At the GGA-PBEsol level, Hf3N4 [C2/m] (-1.5% biaxial strain in the (001) plane) (remark: without LO-TO splitting) shows a maximum zone-center phonon frequency (no LO-TO splitting) of 762 cm^-1.
At the HSE level, SrBi2Al2O7 [R32] shows a calculated E_g (direct) of 4.680 eV.
At the HSE level, NaBeAs [P-6m2] shows a calculated bandgap of 1.05 eV.
According to r²SCAN, Cu2SiTe3 [Cmc21] (remark: doubtful) has a static ε_r of 13.7.
According to SevenNet-0 (machine-learned potential), SrRh3Zn2 [P6/mmm] (remark: without LO-TO splitting) has a maximum zone-center phonon frequency (no LO-TO splitting) of 225 cm^-1.
According to LDA, InMgNO [Pmc21] has an average volume per atom of 13.8 A^3/atom.
According to HSE, HfLu2C2 [Immm] has a DOS near E_F (about ±0.4 eV) of 0.238 states/eV per atom and a highest Gamma-point phonon wavenumber of the calculated cell of 623.7 cm^-1.
At the r2SCAN+SOC level, TaMoRuPt [Pmmm] shows an average volume per atom of 15.3 A^3/atom.
According to optPBE-vdW, Mo2V3TiC3 [P3m1] has a calculated bandgap of 0.00 eV.
At the GGA-PBEsol level, SnGe3S8 [P1] (remark: doubtful) shows a CBM effective mass of 1.03 mₑ.
At the PBEsol+SOC level, MnTiTe4 [P-3m1] (at 1.5 gigapascals) shows a magnetic moment per atom of 0.46 μB/atom.
According to HSE12s, RuSe2 [P42/mnm] has a DOS near E_F (about ±0.2 eV) of 0.399 states/eV per atom.